Computed values

We ran r2SCAN on spinel SnInCuS₄ in Imma, No. 74 and found that its bulk modulus is 78 GPa.
We ran r2SCAN on ScPdZn11 in C2/m and found that its reflectivity for light of wavelength 450 nm is 59 %, its reflectivity for light of wavelength 550 nm is 56 %, its reflectivity for light of wavelength 633 nm is 62 % and its reflectivity for light of wavelength 650 nm is 63 %.